DFT results

monoclinic Ni$_2$Zn (space group P2/m) was studied in r2SCAN, where its E$_{form}$ equals -0.14 eV per atom.
Within r2SCAN, tetragonal Ca$_2$Ir$_3$PdAs$_4$ (space group P$\bar{4}$m2) is found to have a main component V$_{zz}$ of the EFG tensor at Ca of -0.42 ×10²¹ V/m², an asymmetry parameter of the electric field gradient at Ca of 0.12, an absolute value of the nuclear quadrupole coupling constant of calcium of 0.417 MHz and a Ca NQR frequency ν$_{NQR}$ (highest line) of 0.089 MHz.
tetragonal La$_6$Sn$_3$N$_2$ (space group I4/mmm) was studied in r2SCAN, where its E$_{form}$ equals -1.16 eV per atom.
orthorhombic Y$_2$CoNiAl$_4$ (space group Amm2) was studied in r2SCAN, where its average Bader volume of Y equals 16.1 Å3, its average Bader volume of Co equals 28.0 Å3, its average Bader volume of Ni equals 26.9 Å3 and its average Bader volume of Al equals 13.7 Å3.
cubic Bi$_{12}$SbO$_{20}$ (space group I23) was studied in r2SCAN, where its average Bader volume of Bi equals 20.5 Å3, its average Bader volume of Sb equals 12.3 Å3 and its average Bader volume of O equals 14.6 Å3.
tetragonal La$_4$Pd$_3$Bi$_8$ (space group P$\bar{4}$m2) was studied in r²SCAN+rVV10, where its lightness in the CIE L*a*b* color space equals 72, its colour parameter a* equals 1, its CIE b* equals 3 and its CIE 1976 a,b chroma equals 3.
monoclinic Mn$_2$AsPO$_7$ (space group Cm) was studied in HSE06, where its calculated direct gap E$_g$^dir equals 4.32 eV.
monoclinic TlAg$_2$ICl$_2$ (space group P2$_1$/m) was studied in r²SCAN+rVV10 shifted to the HSE06 gap, where its refractive index for 589 nm light polarised parallel to the b-axis equals 2.22, its refractive index (589 nm, 34° from c) equals 2.23 and its refractive index n at 16° from [100] (λ = 589 nm) equals 2.31.
Within r2SCAN, tetragonal Sc$_4$IrZn$_3$ (space group P4/mmm) is found to have an ε$_2$^inter(3 eV) of 10 and an ε$_2$^inter(5 eV) of 11.
Within r²SCAN+rVV10, WMo2Te4S2 (space group P3m1) is found to have a real permittivity ε′ at 633 nm of 15 and an imaginary relative permittivity (2nk) at 633 nm of 15.
monoclinic PdSe$_2$Cl$_6$ (space group C2/c) was studied in r²SCAN+rVV10, where its energy separation between the two highest valence bands equals 0.00 eV.
tetragonal Pt$_9$CuIn$_2$ (space group P4/mmm) was studied in r2SCAN, where its absolute value of the nuclear quadrupole coupling constant of indium equals 6.13 MHz and its In NQR frequency ν$_{NQR}$ (highest line) equals 1.02 MHz.